DFT results

Sc₃AlN₄ (space group C2/m), (0 1 0) slab, 7.7 Å film
functional: r2SCAN
conduction band minimum below the vacuum level: 2.63 eV

Sn₂NBr (space group Pmn2₁), 2D form, 1 layer
functional: PBE0@PBE
conduction band minimum below the vacuum level: 4.40 eV